First-principles data

K2AgBr3 (space group P-3m1) by GGA-PBEsol -> cell volume per atom 30 Å³/atom
VF₂Cl (space group P4/mmm), +0.5% isotropic strain within the (110) plane by GGA-PBE -> density of states N(E) averaged over approximately EF ± 0.2 eV 0.860 states/eV per atom, average vF 1.645 10⁵ m/s, spin polarization around the Fermi energy 100 %, largest atomic spin magnetic moment 1.807 μB, strain energy 0.855 meV atom⁻¹, average in-plane stress (σxx + σyy)/2 (tensile > 0) 0.673 GPa
TaWTiN3 (space group P-62m) by MACE-MPA-0 (machine-learned potential) -> compression modulus 282 GPa
HfZrMo2N4 (space group Pmm2) by GGA-PBEsol -> density 10.11 g/cm3, nearest-neighbor distance averaged over all atoms 2.172 angstrom, a-axis lattice constant 2.980 angstrom, unit-cell parameter b 5.530 angstrom, c 5.158 angstrom, avg. NN distance at the Mo site (6 neighbors) 2.150 angstrom
indium bismuth sulfide (InBiS₂) (space group P6̄m2), P = 3 GPa by r²SCAN+SOC -> theoretical VBM–CBM gap 0.0 eV
Sn₂GeSiO₈ (space group P3m1) by HSE06@PBE -> theoretical VBM–CBM gap 3.7 eV
yttrium chromium cobalt oxide (Y₂CrCoO₆) (space group P6̄m2) by GGA-PBEsol -> magnetic moment 0.5 μB/atom
calcium magnesium nitride (Ca₃Mg₃N₄) (space group P2/m) by HSE -> theoretical VBM–CBM gap 1.2 eV
niobium phosphide (NbP) (space group I4₁md), P = 2 GPa by GGA-PBEsol -> cell volume per atom 15 Å³/atom
magnesium manganese selenide (MgMnSe₂) (space group P4̄m2) by LDA -> direction-averaged hole mass mh (harmonic mean) 2.551 m₀, maximum phonon frequency at Γ (simulation cell) 296.2 cm-1, largest atomic spin magnetic moment 4.271 μB
W₄S₅Se₃ (space group P3m1) by AM05 -> conduction-band effective mass 0.63 m₀
B2 TaRu (space group Pm-3m) by GGA-PBE (remark: doubtful: the cell is unstable against strain in DFT) -> single-crystal elastic constant C11 133.2 GPa, single-crystal elastic constant C12 313.5 GPa, single-crystal elastic constant C44 84.43 GPa